Computed values

hafnium(IV) silicate (I41/amd), copper incorporated on the hafnium sublattice, charge -2, spin 1/2, about C2v symmetry, nucleus: Cu with 4 O at 2.06 to 2.11 Å, part of the defect and with the most spin by DFT-HSE06 (remark: not checked against measurements) -> quadrupole coupling eQVzz/h of ⁶³Cu 138 MHz, field-gradient asymmetry η 0.49
corundum (aluminum(III) oxide), copper–magnesium defect pair (Cu(i)–Mg(Al)), charge +1, spin 1/2, about C1 symmetry, nucleus: Cu with 6 O at 1.94 to 2.09 Å, 1 Mg at 2.20 Å and 1 Al at 2.26 Å, part of the defect and with the most spin by PBEsol on HSE06 geometries (remark: not checked against measurements) -> quadrupole coupling eQVzz/h of ⁶³Cu 98.5 MHz
zinc monoxide, copper–aluminum defect pair (Cu(Zn)–Al(Zn)), charge +1, spin 1/2, about Cs symmetry, nucleus: Cu with 4 O at 1.92 to 2.18 Å, part of the defect and with the most spin by PBEsol on HSE06 geometries (remark: not checked against measurements) -> quadrupole coupling eQVzz/h of ⁶³Cu 82.2 MHz
monoclinic hafnium(IV) oxide (P21/c), copper–strontium defect pair (Cu(i)–Sr(Hf)), charge +2, spin 1/2, about C1 symmetry, nucleus: Cu with 4 O at 1.81 to 1.83 Å and 2 Hf at 2.58 to 2.59 Å, part of the defect, 3.7 Å from the atom with the most spin by DFT-HSE06 (remark: not checked against measurements) -> quadrupole coupling eQVzz/h of ⁶³Cu 59.8 MHz, field-gradient asymmetry η 0.16